DFT results

Formula & Case & Functional & Remark & ⁷¹Ga C_Q [MHz] & Electric field gradient asymmetry parameter \\
\hline
amorphous InGaO_x (In/Ga = 1/5) & Ga atom (bonded to 4 O; 3.68 Å from the defect) at an O vacancy holding one H (charge +1; as H on metal; the missing O was bonded to 1 In and 2 Ga; nearest metals Ga at 1.9 Å, Ga at 2.1 Å, In at 2.2 Å, Ga at 3.6 Å and Ga at 3.6 Å) & DFT-r2SCAN & such values missed their lab check; a learned potential made the glass & 12.7 & 0.66 \\
Ga$_2$O$_3$ (amorphous) & Ga atom (neighbours O at 1.86, 1.87 and 1.88 Å; H at 1.62 Å; nearest metal Ga at 3.03 Å; 1.62 Å from the defect) at an O vacancy holding two H (charge +2; as one H on metal and a hydroxyl; the missing O was bonded to 3 Ga; nearest metals Ga at 1.7 Å, Ga at 2.1 Å, Ga at 2.9 Å, Ga at 3.3 Å and Ga at 3.4 Å) & HSE06 on r²SCAN geometries & such values missed their lab check; a learned potential made the glass & 11.1 & 0.82 \\